DFT results

Fe<sub>9</sub>Na<sub>7</sub>O<sub>18</sub> in P-1, (001) facet / r2SCAN+U+rVV10 / valence band maximum below the vacuum level: 6.45 eV